DFT results

With r2SCAN+rVV10//rev-vdW-DF2, we obtain for SiHOH* → OH* + SiH* on the Si-terminated (10-11) surface of hexagonal MoSi₂ (remark: not checked against measurements) a reaction energy with each species adsorbed separately of -0.32 eV. With ωB97X-D3(BJ), we obtain for gaseous MoO(SiF(OSiH3)2)F3 a molecular dipole moment of 1.24 D. With optB88-vdW//rev-vdW-DF2, we obtain for loss of a C atom from CCHCHCHCC* to the Al/Sc-terminated Al₃Sc(111) surface, leaving CCHCHCHC* + C* (remark: not checked against measurements; an adsorbed atom has sunk below the surface) a reaction energy with each species adsorbed separately of -0.59 eV. Calculations on the oxidation of the Ge–H bond in the SiGe cluster model GeH₂(SiH₃)–H by H₂O₂ in aqueous solution (single-step oxidation in 1 M etchant, 3 extra water molecules treated explicitly) with r2SCAN-D4/SMD//B3LYP-D4 (remark: this method missed its lab check; the change with temperature is unreliable; B3LYP-D4 and ωB97M-V disagree, so the saddle may be misplaced; ωB97M-V's barriers for Ge and SiGe are far above those from measured etch rates) yield a log10 k (Eyring, per bond, k in s⁻¹, 80 °C, 1 M etchant) of -2.1. With r2SCAN, we obtain for a Zr(Si) center in zinc-blende GeSi (F-43m) (modeled as ordered, uncharged defect, with off-centering of the zirconium atom) a length of each of the 3 shortest Zr–Ge contacts, counting neighbors of Zr and of its unrelaxed position of 2.56 Å, a k_stretch(Zr–Ge) for the 3 nearest Ge neighbouring Zr or its starting site of 9.8 eV/Å², a distance r(Zr–Ge) to the 4th nearest Ge (counting atoms neighbouring Zr or its site before relaxation) of 2.89 Å and a stretching constant k(Zr–Ge) for the 4th nearest Ge among atoms neighboring Zr or its starting site of 3.1 eV/Å². Calculations on a single gas-phase pair of neutral O and Co atoms (head-on impact, CM-frame energies, lowest electronic state obtained) with scalar-relativistic MP2 (remark: not checked against measurements) yield a r_min(E = 1 eV) of 1.235 Å, a r_min(E = 3 eV) of 1.180 Å, a r_min(E = 10 eV) of 1.080 Å, a r_min(E = 30 eV) of 0.927 Å, a r_min(E = 100 eV) of 0.722 Å and a r_min(E = 300 eV) of 0.548 Å. With transition-state theory on PBEsol with r2SCAN+rVV10's prefactor, we obtain for a single Mo adatom at a close-packed step, with Mg in every second site of its edge, of Mo(110) (remark: the same calculation in r2SCAN+rVV10 missed its lab check on barriers; the adatom is metastable, as it's lower once it enters or rearranges the surface; the added element's arrangement is assumed) a hopping rate per path for step descent at 25 °C of 5.9e-29 s⁻¹, a hopping rate per path for step descent at 100 °C of 1.2e-20 s⁻¹, a hopping rate per path for step descent at 250 °C of 3.4e-11 s⁻¹ and a hopping rate per path for step descent at 400 °C of 6e-06 s⁻¹. With HSE06 on r2SCAN+rVV10 geometries, we obtain for a slab model of the orthorhombic Pca21 HfO₂ (010) surface (free-standing, 4 cation layers) (polar axis ∥ c, adsorbate-free) (remark: not checked against measurements) an E_rel of the parent crystal (reference: bulk monoclinic P21/c) of 72.4 meV per cation.